Calculated properties

compound & system & method & result \\
\hline
fourth transition state in the aqueous cleavage of the Si-N bond of Si(NHSiH3)2F-NHSiH3 (a cluster model of silicon nitride) by HF with H3PO4 & 3 further explicit waters, etchant at 1 mol/L, its parts already together, associative path; at this point: 2 H transfers & ωB97M-V/SMD//B3LYP-D4 & bond order (Wiberg) of the Si–N linkage to the departing fragment 0.47; IAO net charge q(Si) of the central atom 1.80 e; IAO charge on the leaving N -0.93 e \\
the first intermediate in the aqueous cleavage of the Si-N bond of Si(NH2)2(OH)-NH2 (a cluster model of silicon nitride) by HF2⁻ & 3 further explicit waters, etchant at 1 mol/L, associative path; at this point: adduct & ωB97M-V/SMD//B3LYP-D4 & bond order (Wiberg) of the Si–N linkage to the departing fragment 0.75; IAO net charge q(Si) of the central atom 1.82 e; IAO charge on the leaving N -1.02 e; WBI(Si–F, new bond) 0.48 \\
2nd Si-N hydrolysis intermediate (Si nitride model cluster: Si(OH)$_{3}$-N(SiH$_{3}$)$_{2}$, assisting species: H$_{3}$PO$_{4}$, solvent: water) & 3 further explicit waters, etchant at 1 mol/L, associative path; at this point: adduct & ωB97M-V/SMD//B3LYP-D4 & bond order (Wiberg) of the Si–N linkage to the departing fragment 0.34; IAO net charge q(Si) of the central atom 1.85 e; IAO charge on the leaving N -1.10 e \\
first transition state in the aqueous cleavage of the Si-N bond of Si(OH)2-NH in the ring Si(OH)2NH(SiH2NH)2 (a cluster model of silicon nitride) by H3PO4 & 3 further explicit waters, etchant at 1 mol/L, associative path; at this point: Si-O forms & ωB97M-V/SMD//B3LYP-D4 & bond order (Wiberg) of the Si–N linkage to the departing fragment 0.77; IAO net charge q(Si) of the central atom 1.84 e; IAO charge on the leaving N -1.20 e; Wiberg bond order of the Si–O bond being formed 0.14 \\